First-principles data

Crystal  Symmetry  Case  Functional  Remark  Highest zone-center phonon [cm⁻¹]
monoclinic C<sub>4</sub>H<sub>7</sub>BrINS<sub>2</sub>  Cc  under 6 GPa  rVV10  doubtful: the cell isn't fully relaxed; without LO-TO splitting  3134
CrFe2Rh  I-4m2  -  MACE-MPA-0 (machine-learned potential)  without LO-TO splitting  203
HgZn7S6Se2  P3m1  -  PET-OMat-S (machine-learned potential)  without LO-TO splitting  321
tetragonal Y<sub>2</sub>Pd<sub>5</sub>Si<sub>2</sub>  P4/mmm  -  DFT (PBEsol)  without LO-TO splitting  444